{"formula": "WO₃ (amorphous)", "case": "reaction W-O + HBr → W-Br + H-O of one molecule with one W-O bond, at a single W–O bond (length 1.76 Å) picked for a low-lying product, the W attacked having 5 O bonded and the O leaving having 2 W, angled 126° to the bond, prior to the molecule arriving", "xc": "r2SCAN+rVV10", "remark": "a learned potential made the glass; its cells are open ones, with large voids", "Bader charge of the attacked W [e]": 2.94, "Bader charge of the leaving O [e]": -1.01}